DFT results

- F13 Sb4 Tl1 in I-4: r2SCAN electron mass m* in the basal (ab) plane 1.1 m_e, me* along c 2.8 m_e